WC gives the (10-10) surface of delafossite AgInO2 (space group R-3m) (4.7 Å film) a work function of 5.4 eV.

r²SCAN predicts that the (11-20) surface of Ni3N (space group P6322) (6.8 Å film) has a mean distance to the nearest neighbour of 1.827 Å, a distance between the film's outermost nuclei of 5.746 Å and a shortest distance between two atoms of 1.770 Å.

r²SCAN predicts that tetragonal Zn4Th(100) surface (space group I4/mmm, tetragonal) (6.3 Å film) has a surface energy of 1.5 J/m².

r²SCAN predicts that a Ga-on-Ge substitution (site 2 of 3) in tetragonal AlCu3Ca2Ge4 (space group P-4m2, tetragonal) (12.5% Ga) has a density of states within about 0.4 eV of the Fermi level of 0.254 states/eV per atom.